We ran rev-vdW-DF2 on C adatom on a freestanding 2H-WSe2 monolayer (remark: the same atoms are lower as another defect; not checked against measurements) and found that its binding energy of the free neutral atom to the sheet (positive if bound) is 1.85 eV.
When an extra S atom at an in-layer interstitial site of free-standing ML 2H-MoS2 at 4% tensile biaxial strain is calculated with r2SCAN+rVV10 (remark: the same atoms are lower as another defect; not checked against measurements), the binding energy of the free neutral atom to the sheet (positive if bound) is -1.28 eV.